W2CrN3 (P1) by HSE06 => net magnetic moment μ 0.47 μ_B/atom